- Y2VCu3 (R-3m): PBEsol+DMFT calculated band gap 0.00 eV
- Cd2Sc3InO8 (R-3m), -1.2% (0001) biaxial strain: PBEsol calculated band gap 2.47 eV
- MgZrN2 (R-3m), -3% (0001) biaxial strain: HSE06 calculated band gap 1.71 eV
- RuRh3 (Pm-3m): HSEsol calculated band gap 0.00 eV
- Li6SbO5I (F-43m), keeping the Li6PO5I lattice: r2SCAN calculated band gap 3.15 eV
- MgZnSi (F-43m), keeping the MgZnGa lattice: GAM calculated band gap 0.00 eV
- TiAgAl (Immm): HSE06 calculated band gap 0.00 eV
- Cs3BS3 (P63/m): PBEsol calculated band gap 1.97 eV